DFT results

compound & theory & remark & result \\
\hline
Sn(100) on RhSi(110) (FeSi structure) & r²SCAN+rVV10 & - & work of separation 1.52 J/m2; metal–substrate work of adhesion W_a (not exceeding 2σ_metal) 1.19 J/m2; Young–Dupré contact angle 0 deg; interface distance d_int 1.82 angstrom \\
ScSb (100)/Sr3Ti2O7 (001) interface & r²SCAN+rVV10 & this method failed a lab check: work of separation & work of separation 0.89 J/m2 \\
P-3m1 BaMg2As2(0001) on Pnma La2TiO5(001) & r²SCAN+rVV10 & - & work of separation 1.48 J/m2; shortest nearest-neighbor distance across the interface 1.97 angstrom; dipole-induced potential shift at the interface 1.29 eV \\
R3m MoS2(0001) on R-3m NaInS2(10-14) & r²SCAN+rVV10 & - & work of separation 0.32 J/m2; shortest nearest-neighbor distance across the interface 3.37 angstrom; dipole-induced potential shift at the interface 0.10 eV \\